DFT results

bond cleavage in MoO2(NH)Cl* yielding MoO2(NH)* and Cl* on the Mo/N-terminated (001) facet of β-phase Mo2N by harmonic transition-state theory on optB88-vdW//rev-vdW-DF2 (remark: the same calculation in rev-vdW-DF2 missed its lab check on barriers; the program warned about an electronic state) -> log10 of the forward rate constant in s⁻¹ (200 °C) 10.9, log10 of the forward rate constant in s⁻¹ (300 °C) 11.3, log10 of the forward rate constant in s⁻¹ (400 °C) 11.6, log10 of the backward rate constant in s⁻¹ (300 °C, per site at unit coverages) 11.5
clean α-Al2O3(0001), N atom (in C6H18N3Zr; bonded to 2 C and Zr) of reacted ZrCp(NMe2)3 (split into C6H18N3Zr (on Al and O) and C5H5 (on Al)), surface coverage 0.73 nm⁻² by r2SCAN ΔSCF on r2SCAN+rVV10 geometries (remark: its lab check passed, but had no case like this; other products may be lower) -> core-level N 1s binding energy (from the vacuum level of the adsorbate-free surface, calibrated to one measured line) 402.94 eV